Computed values

gas-phase negative ion formation via e⁻ + InF(NH₂) → In(NH₂) + F⁻
functional: B2GP-PLYP-D3(BJ)//ωB97X-D3(BJ)
remark: not checked against measurements
thermodynamic threshold energy at 0 K: -0.31 eV